Q: What does r2SCAN+rVV10 give for w-ZnO:Cd with Cd at 25% of cation sites ((0001)-oriented film at +1% biaxial strain, single Zn36Cd12O48 special quasirandom structure) (remark: not checked against measurements)?
A: The unit-cell edge length a is 3.353 Å and the c is 5.237 Å.

Q: What does LAK on r2SCAN geometries give for an In atom (bonded to 5 O at 2.03 to 2.36 Å) in amorphous oxide with a metal composition of In:Ga:Zn = 3:2:1 (quenched structure 2, no defects) (remark: such values missed their lab check, which had only other elements; a learned potential made the glass)?
A: The indium-115 quadrupolar coupling C_Q is -160 MHz.

Q: What does LDA on rescaled PBEsol geometries give for the (5 -1 1) surface plane of RuAl in Pm-3m (unreconstructed, vicinal to Al-ended (100), third lowest-energy edge termination in PBEsol at midway chemical potentials, whose least coordinated atom is Al with 7 neighbours, with 1 fewer Al atom per period than the crystal and its terraces would have) (remark: not checked against measurements)?
A: The vacuum work function is 4.11 eV.

Q: What does r2SCAN+rVV10//rev-vdW-DF2 give for SiCH3* → CH3* + Si* on Co(0001) (remark: not checked against measurements)?
A: The surface reaction energy ΔE, each adsorbate in its own cell is 0.61 eV.

Task: estimate the RPBE + transition-state theory with r2SCAN vibrations result for the Al adatom on Al-terminated D023 Al3Zr(112) (unreconstructed surface, lowest-energy termination) (remark: the same calculation in r2SCAN missed its lab check on pure metals' adatoms).
Answer: log10 of the [-110]-direction defect diffusion coefficient in cm²/s at 300 °C -3.7, common logarithm of the surface mass-transport product δD (cm³/s) for diffusion along [-110] in stoichiometric material at 100 °C -20.4, common logarithm of the surface mass-transport product δD (cm³/s) for diffusion along [-110] in stoichiometric material at 300 °C -16.5 and common logarithm of the surface mass-transport product δD (cm³/s) for diffusion along [-110] in stoichiometric material at 400 °C -15.5

Q: What does optB88-vdW//rev-vdW-DF2 give for cyclo-C(CC)CCHCHCH_ads at the Al/Ir-terminated IrAl(110) surface (remark: the same calculation in rev-vdW-DF2 missed its lab check)?
A: The formation energy relative to CH4(g) and H2(g) is 9.33 eV.

Task: estimate the ωB97M-V//r2SCAN+rVV10 result for adsorbed CO on a bare α-MoO3 (010) surface (coverage 0.77 per nm², reacted: CO2 (with O from the surface, unbound)) (remark: other products may be lower).
Answer: ΔE_ads, reactive, from the gas phase (exothermic < 0) -0.18 eV

Task: estimate the r2SCAN+rVV10 result for a gain peak (mostly the O-H stretch of hydrogen-bonded OH bonded to Si; the higher in wavenumber of 2 such) in the infrared difference spectrum (after less before, reacting groups only, field normal to the surface, 20 cm-1 line width) of the step O-H* + O-Hf(C5H5)(NMe2)2* → (O)2Hf(C5H5)(NMe2)* + HNMe2 (earlier: HfCp(NMe2)3 binds at O-H and loses NMe2 as HNMe2) on amorphous SiO2 with a surface OH density of 4.1 nm⁻² (1.5 nm² supercell) (remark: not checked against measurements; one small patch, and a learned potential made the glass; the product may have lower forms).
Answer: gain in integrated IR intensity per cell, taken as that of one line of matching height 15 km/mol